Simulation summary

Q: What does GGA-PBE give for CuAlTe2 (copper aluminum ditelluride) (space group No. 122)?
A: The E_form is -0.3 eV per atom.